First-principles data

r2SCAN gives an interstitial Ti in organosilicate glass (SiCOH) with a methyl-to-Si ratio of 1 (charge +2, mean over cells' lowest sites) (remark: this method missed its lab check; the glass is a bond-switching model) a distance from Ti to its nearest neighbor of 2.18 angstrom.
r2SCAN predicts that substitutional Ti on the Ge site at a perfect screw dislocation in cubic germanium (Fd-3m) (Burgers vector 1/2⟨110⟩, line along ⟨110⟩, core structure: glide set, reconstructed with a double period, one defect per 16.1 Å of line) has a dNN(Ti), bulk, q = 0 of 2.52 angstrom, a net charge on the titanium atom from Löwdin population analysis, for the bulk defect with total charge 0 of 0.95 e and a relaxation volume Ω_rel in the bulk for charge state 0 of 7.1 Å³.
r2SCAN gives Ti on Si's site at the C core of the Lomer edge dislocation in SiC (F-43m) (Burgers vector 1/2⟨110⟩, line along ⟨110⟩, glide plane (001), core structure: 5/7 ring, one defect per 12.3 Å of line) (remark: the crystal between the cell's cores is strongly sheared) a dNN(Ti), bulk, q = 0 of 2.00 angstrom, a net charge on the titanium atom from Löwdin population analysis, for the bulk defect with total charge 0 of 1.16 e and a relaxation volume Ω_rel in the bulk for charge state 0 of 5.3 Å³.